Calculated properties

- tetragonal (P42/nmc) Hf0.5Zr0.5O2 doped with 6.25 at.% Si (cation basis), epitaxially strained to the (001) plane of the polar phase at -3% biaxial strain, in its own lowest-energy orientation, single Hf15Zr15Si2O64 SQS: LDA (remark: not checked against measurements; the tetragonal cell is distorted, and is tetragonal only on average) average ion-clamped dielectric constant ε∞ 5.20
- polar orthorhombic (Pca21) ZrO2 with Al on 3.12% of the cation sites and Ta on 3.12% of the cation sites, stress-free, Zr30AlTaO64 SQS supercell, one configuration: r2SCAN+rVV10 (remark: not checked against measurements) average ion-clamped dielectric constant ε∞ 5.04
- polar orthorhombic Pca21 phase of ZrO2 in which lanthanum replaces 6.25% of the cations, filling consecutive cation planes normal to c one at a time, and 1.56% of the oxygen atoms are removed for charge balance, relaxed lattice, Zr30La2O63 simulation cell: LDA (remark: not checked against measurements) average ion-clamped dielectric constant ε∞ 5.46
- tetragonal ZrO2 in P42/nmc with Al at 6.25% and Ce at 3.12% of the cation sites and O vacancies at 1.56% of the O sites for charge neutrality, stress-free, Zr29Al2CeO63 SQS supercell, one configuration: r2SCAN+rVV10 (remark: not checked against measurements; the tetragonal cell is distorted, and is tetragonal only on average) average ion-clamped dielectric constant ε∞ 5.00
- P21/c monoclinic phase of Hf0.5Zr0.5O2 with Ba dopants at 9.38% of cation sites and charge-neutralizing O vacancies at 4.69% of sites, stress-free, Zr15Hf14Ba3O61 SQS supercell, one configuration: HSE06 (remark: not checked against measurements) average ion-clamped dielectric constant ε∞ 4.31
- polar orthorhombic (Pca21) HfO2 with In on 6.25% of the cation sites and compensating vacancies on 1.56% of the O sites, stress-free, one quasi-random Hf30In2O63 cell: r2SCAN (remark: not checked against measurements) average ion-clamped dielectric constant ε∞ 4.67
- HfO2 (polar orthorhombic Pca2₁) doped with La on 6.25% of the cation sublattice and charge-balanced by vacancies on 1.56% of O sites, stress-free, Hf30La2O63 SQS supercell, one configuration: PBEsol (remark: not checked against measurements) average ion-clamped dielectric constant ε∞ 5.11
- polar orthorhombic (Pca21) HfO2 with Zr on 50% of the cation sites, stress-free, Hf16Zr16O64 SQS supercell, one configuration: r2SCAN (remark: not checked against measurements) average ion-clamped dielectric constant ε∞ 4.88
- tetragonal (P42/nmc) HfO2 doped with 6.25 at.% Si (cation basis), epitaxially strained to the (111) plane of the polar phase at -2% biaxial strain, in its own lowest-energy orientation, single Hf30Si2O64 SQS: r2SCAN (remark: not checked against measurements; the tetragonal cell is distorted, and is tetragonal only on average) average ion-clamped dielectric constant ε∞ 4.56
- m-phase ZrO2 (P21/c) with a tellurium content of 6.25% of all cations, stress-free, Zr30Te2O64 SQS supercell, one configuration: LDA (remark: not checked against measurements) average ion-clamped dielectric constant ε∞ 5.44
- P21/c monoclinic phase of HfO2 with Nd dopants at 6.25% of cation sites and charge-neutralizing O vacancies at 1.56% of sites, stress-free, Hf30Nd2O63 SQS supercell, one configuration: PBEsol (remark: not checked against measurements) average ion-clamped dielectric constant ε∞ 4.92
- In/Ta co-substituted ZrO2 (monoclinic, P21/c) with cation fractions of 3.12% and 3.12%, respectively, stress-free, Zr30InTaO64 SQS supercell, one configuration: LDA (remark: not checked against measurements) average ion-clamped dielectric constant ε∞ 5.31